Formula, Symmetry, Case, Method, Remark, Result
amorphous In-Ga oxide (In:Ga = 3:1), -, "In atom (with a share of the trapped electrons; neighbours O at 2.08, 2.12, 2.27 and 2.29 Å; nearest metal In at 3.04 Å; 1.71 Å from the defect) at an O vacancy (charge 0; the missing O was bonded to 3 In; nearest metals In at 1.7 Å, In at 2.0 Å, In at 2.1 Å, In at 3.7 Å and In at 3.7 Å)", r2SCAN ΔSCF, not checked against measurements; a learned potential made the glass; the structure isn't a minimum in HSE06; it may ionize in a larger cell, core-level In 3d binding-energy shift (relative to its element's mean in the defect-free film) -0.47 eV
BaAu2, P6/mmm, -, RPBE + Boltzmann transport with electron-phonon scattering, the same calculation in r2SCAN missed its lab check on Hall coefficients for a constant mean free path, ordinary weak-field Hall coefficient at 295 K (negative if electron-like) (field along a) -8.86 ×10⁻¹⁰ m³/C; ordinary weak-field Hall coefficient at 295 K (negative if electron-like) (field along c) -8.72 ×10⁻¹⁰ m³/C; ordinary weak-field Hall coefficient at 295 K (negative if electron-like) (averaged over directions) -8.81 ×10⁻¹⁰ m³/C; phonon-limited Hall mobility at 295 K (from the means over directions) 40 cm²/(V s)